Computed values

Crystal, Symmetry, System, Method, Volume per atom [Å3/atom]
Hf2CN, C2/m, R-3m-ordered, PET-OMat-S (machine-learned potential), 12